{"compound": "Al₂O₃ (amorphous) contacted on both sides by TiN(001)", "system": "Al atom (bonded to 5 O at 1.94 to 2.08 Å and 1 N at 2.04 Å; 2.3 Å into the amorphous Al2O3 from the electrode's outer plane) in a stack", "method": "r2SCAN ΔSCF", "remark": "atoms' shifts narrowly missed their lab check; one small model of the interface; the stack has a lower, rebuilt form; the oxide's binding energies are probably too high", "core-level Al 2p binding energy (from the Fermi level, calibrated to one measured line) [eV]": 76.17}